Simulation summary

formula  system  functional  remark  energy relative to the bulk β (C2/m) phase and free H2O at 0 K [meV per cation]
unsupported slab model of β-Ga2O3(-201) built from 6 cation layers of the C2/m crystal  2×1 slab with H2O adsorbed on both sides, 1 per 45 Å² on each, indexed to a 12.2 × 3.0 × 5.8 Å cell  PBEsol on r2SCAN+rVV10 geometries  not checked against measurements  101.9